First-principles data

formula & space group & theory & magnetic moment per atom [μ_B/atom] \\
\hline
Lu2UO6 & P42/mnm & r²SCAN & 0.00 \\
LiSr4SbS3 & P63/mmc & r²SCAN+rVV10 & 0.00 \\
Al(NH2)F2 & Cc, monoclinic & vdW-DF3-opt2 & 0.00 \\
HfGaAlGe & I-4m2, tetragonal & r²SCAN & 0.00 \\